Computed values

rVV10 predicts that a two-dimensional crystal of Ca2CdI6 (C2/m, #12) (layer count 3) has an ionization energy of 6.59 eV.

HSE06 hybrid DFT gives the MgBi2O4(010) surface (C2/m, #12) (d_slab = 8.4 Å) an ionization energy of 5.84 eV.

r2SCAN meta-GGA predicts that a two-dimensional crystal of BiSb3SeTe5 (remark: doubtful) has an ionization energy of 5.19 eV.

r2SCAN meta-GGA predicts that the In2O3(11-20) surface (R-3, #148) (d_slab = 11.1 Å) has an ionization energy of 6.97 eV. Experimentally, In2O3 (Ia-3) has an ionisation energy of 8.15 eV.

mBEEF predicts that a neutral Te vacancy (site 2 of 2) in a sheet of SiTe2 (24-atom cell) has an ionization energy of 5.64 eV.

r²SCAN+rVV10 predicts that the double perovskite La2NiPtO6(010) surface (d_slab = 11.3 Å) has an ionization energy of 5.53 eV.

r2SCAN meta-GGA predicts that the (100) surface of Ca5S4Se (C2/m) (11.6 Å film) has an ionization energy of 3.85 eV.

DFT (PBEsol) predicts that the LaPbO2Cl(001) surface (P21/m, #11) (d_slab = 15.8 Å) has an ionization energy of 5.16 eV.

HSE06 hybrid DFT predicts that the HgZnSe2(110) surface (I-42d, #122) (d_slab = 10.4 Å) has an ionization energy of 6.04 eV.

DFT (PBEsol) predicts that the BaCaZnAs2(110) surface (Cmc21, #36) (d_slab = 8.4 Å) has an ionization energy of 3.09 eV.

r²SCAN+D3(BJ) predicts that the FrKCl2(11-20) surface (R-3m, #166) (d_slab = 11.7 Å) has an ionization energy of 5.78 eV.

DFT (PBEsol) predicts that the (010) surface of Rb4NiO4 (C2/m) (6.3 Å film) has an ionization energy of 1.30 eV.